Calculated properties

When the (010) surface of Sr2CaGa2Ge2 (Immm) (6.9 Å film) is calculated with r2SCAN meta-GGA (remark: doubtful), the DOS near E$_{F}$ (about ±0.2 eV) is 0.572 states/eV per atom.

When a (100) slab of tetragonal ordered Sn$_{0.8}$Ge$_{0.2}$Te (I4, tetragonal) (19.7 Å thin film) is calculated with DFT-LDA, the IP is 4.73 eV.